Computed values

interstitial H near the monoclinic ZrO₂(001)/amorphous SiO₂ interface, z = 1.5 Å into a-SiO₂ (z = 0 at interface 1), nearest bonded atoms 1 O at q = +1 and 1 Si at q = -1
functional: HSE06
remark: one site in one model; one charge is only metastable; includes a wider rearrangement of the stack; the H stays a proton, with its electrons on the stack's own atoms; not converged with the cell's size; its depth differs with its charge; this method missed its lab check; includes rebonding
vertical charge-transition level from 0 to +1, measured from the m-ZrO₂ valence-band maximum: 3.70 eV
E(q = +1, geometry of q = 0) − E(q = +1, relaxed geometry): 1.65 eV
total mass-weighted displacement, +1/0: 25.6 amu^½ Å